First-principles data

compound  case  theory  remark  result
In-Ga-Zn oxide (amorphous, 5:1:6 metal atomic ratio)  Zn atom (bonded to 4 O and 1 H; to 5 O without the defect; 1.96 Å from the defect) at an O vacancy holding one H (charge +1; as H on metal; the missing O was bonded to 1 In, 1 Ga and 2 Zn; nearest metals Ga at 1.8 Å, Zn at 2.0 Å, In at 2.1 Å, Zn at 2.7 Å and Zn at 3.0 Å)  r²SCAN  such values missed their lab check; a learned potential made the glass  zinc-67 quadrupolar coupling C_Q -12.5 MHz; electric-field-gradient (EFG) asymmetry η 0.68
amorphous InGaZnO4 quenched at 270 K/ps  Zn atom (bonded to 4 O; 3.38 Å from the defect) at an O vacancy holding one H (charge -1; as H on metal; the missing O was bonded to 2 In and 2 Ga; nearest metals Ga at 2.1 Å, In at 2.4 Å, Ga at 2.4 Å, In at 2.8 Å and In at 3.2 Å)  HSE06 on r²SCAN geometries  such values missed their lab check; a learned potential made the glass; it may ionize in a larger cell; metals trap two of the electrons, and in HSE06 such forms are almost never as stable as charge +1; includes a lasting rearrangement of the glass  zinc-67 quadrupolar coupling C_Q 16.7 MHz
In-Ga-Zn oxide (amorphous, 2:1:3 metal atomic ratio)  Zn atom (bonded to 4 O at 1.92 to 2.07 Å) (the 2nd highest in coupling of 3 such), quenched structure 2, no defects  r²SCAN  such values missed their lab check; a learned potential made the glass  zinc-67 quadrupolar coupling C_Q 19.7 MHz; electric-field-gradient (EFG) asymmetry η 0.48
amorphous In-Zn oxide (In:Zn = 1:3)  Zn atom (bonded to 4 O; 3.90 Å from the defect) (the lower in coupling of 2 such) at an O vacancy holding one H (charge -1; as H on metal; the missing O was bonded to 1 In and 3 Zn; nearest metals Zn at 1.5 Å, Zn at 2.0 Å, Zn at 2.1 Å, In at 2.1 Å and In at 3.5 Å)  r²SCAN  such values missed their lab check; a learned potential made the glass; it may ionize in a larger cell; metals trap two of the electrons, and in HSE06 such forms are almost never as stable as charge +1; the sign means little, as η is near 1  zinc-67 quadrupolar coupling C_Q -19.0 MHz; electric-field-gradient (EFG) asymmetry η 0.90
amorphous GaZnO_x (Ga/Zn = 2/1)  Zn atom (bonded to 3 O; to 4 O without the defect; 2.48 Å from the defect) at an O vacancy holding one H (charge -1; as H on metal; the missing O was bonded to 2 Ga and 2 Zn; nearest metals Ga at 1.1 Å, Ga at 1.7 Å, Zn at 2.5 Å, Ga at 3.2 Å and Zn at 3.4 Å)  LAK on r²SCAN geometries  such values missed their lab check; a learned potential made the glass; metals trap two of the electrons, and in HSE06 such forms are almost never as stable as charge +1; includes a lasting rearrangement of the glass  zinc-67 quadrupolar coupling C_Q 43.6 MHz
In-Ga-Zn oxide (amorphous, 1:3:2 metal atomic ratio)  Zn atom (bonded to 4 O at 1.88 to 2.07 Å), quenched structure 5, no defects  r²SCAN  such values missed their lab check; a learned potential made the glass; the sign means little, as η is near 1  zinc-67 quadrupolar coupling C_Q -31.7 MHz; electric-field-gradient (EFG) asymmetry η 0.98
amorphous In-Ga-Zn oxide (In:Ga:Zn = 4:2:3)  Zn atom (bonded to 4 O; to 5 O without the defect; 3.52 Å from the defect) at interstitial H (charge +1; as a hydroxyl; nearest metals In at 2.6 Å, In at 2.7 Å, Zn at 2.9 Å, In at 3.2 Å and In at 3.3 Å)  HSE06 on r²SCAN geometries  such values missed their lab check; a learned potential made the glass  zinc-67 quadrupolar coupling C_Q -29.2 MHz
In-Ga-Zn oxide (amorphous, 1:1:2 metal atomic ratio)  Zn atom (bonded to 4 O; 2.48 Å from the defect) at interstitial H (charge -1; as a hydroxyl; nearest metals Zn at 2.4 Å, Zn at 2.4 Å, Zn at 2.5 Å, Ga at 2.8 Å and In at 3.0 Å)  r²SCAN  such values missed their lab check; a learned potential made the glass; it may ionize in a larger cell; metals trap two of the electrons, and in HSE06 such forms are almost never as stable as charge +1  zinc-67 quadrupolar coupling C_Q 9.0 MHz; electric-field-gradient (EFG) asymmetry η 0.42
amorphous In-Ga-Zn oxide (In:Ga:Zn = 2:1:1)  Zn atom (bonded to 4 O and 1 H; to 4 O without the defect; 1.95 Å from the defect) at interstitial H (charge -1; as H on metal; nearest metals In at 1.8 Å, Zn at 2.0 Å, In at 2.8 Å, In at 2.9 Å and Ga at 2.9 Å)  HSE06 on r²SCAN geometries  such values missed their lab check; a learned potential made the glass; usually not the lowest form at this charge  zinc-67 quadrupolar coupling C_Q -34.1 MHz
amorphous In-Ga-Zn oxide (In:Ga:Zn = 1:1:4)  Zn atom (bonded to 4 O; 3.14 Å from the defect) at interstitial H (charge +1; as a hydroxyl; nearest metals Zn at 2.3 Å, Ga at 2.5 Å, Zn at 2.5 Å, In at 2.6 Å and Zn at 2.9 Å)  LAK on r²SCAN geometries  such values missed their lab check; a learned potential made the glass; includes a lasting rearrangement of the glass  zinc-67 quadrupolar coupling C_Q 13.1 MHz
amorphous InZnO_x (In/Zn = 1/5)  Zn atom (bonded to 3 O; to 4 O without the defect; 3.99 Å from the defect) at an O vacancy (charge +2; the missing O was bonded to 4 Zn; nearest metals Zn at 1.9 Å, Zn at 2.0 Å, Zn at 2.1 Å, Zn at 2.5 Å and Zn at 2.9 Å)  LAK on r²SCAN geometries  such values missed their lab check; a learned potential made the glass  zinc-67 quadrupolar coupling C_Q 49.8 MHz
amorphous In-Zn oxide (In:Zn = 1:1)  Zn atom (bonded to 4 O at 1.95 to 2.04 Å) (the higher in coupling of 2 such), defect-free, quenched sample 1  LAK on r²SCAN geometries  such values missed their lab check; a learned potential made the glass  zinc-67 quadrupolar coupling C_Q 26.0 MHz
In-Ga-Zn oxide (amorphous, 4:1:1 metal atomic ratio)  Zn atom (bonded to 4 O; 3.21 Å from the defect) at an O vacancy (charge +2; the missing O was bonded to 3 In and 1 Zn; nearest metals In at 2.4 Å, In at 2.4 Å, In at 2.5 Å, Zn at 2.5 Å and Zn at 3.2 Å)  LAK on r²SCAN geometries  such values missed their lab check; a learned potential made the glass  zinc-67 quadrupolar coupling C_Q -14.0 MHz
In-Ga-Zn oxide (amorphous, 3:1:2 metal atomic ratio)  Zn atom (bonded to 4 O; 2.43 Å from the defect) at interstitial H (charge -1; as H on metal; nearest metals In at 1.7 Å, Zn at 2.4 Å, Zn at 2.4 Å, Zn at 2.5 Å and In at 2.8 Å)  HSE06 on r²SCAN geometries  such values missed their lab check; a learned potential made the glass; usually not the lowest form at this charge  zinc-67 quadrupolar coupling C_Q 26.6 MHz
In-Ga-Zn oxide (amorphous, 1:3:6 metal atomic ratio)  Zn atom (bonded to 4 O; to 5 O without the defect; 3.48 Å from the defect) at an O vacancy (charge +2; the missing O was bonded to 1 In and 2 Zn; nearest metals In at 2.1 Å, Zn at 2.3 Å, Zn at 3.0 Å, Ga at 3.3 Å and Zn at 3.4 Å)  LAK on r²SCAN geometries  such values missed their lab check; a learned potential made the glass  zinc-67 quadrupolar coupling C_Q 15.9 MHz
In-Ga-Zn oxide (amorphous, 2:1:2 metal atomic ratio)  Zn atom (bonded to 4 O at 1.95 to 2.03 Å), quenched structure 4, no defects  LAK on r²SCAN geometries  such values missed their lab check; a learned potential made the glass  zinc-67 quadrupolar coupling C_Q -17.9 MHz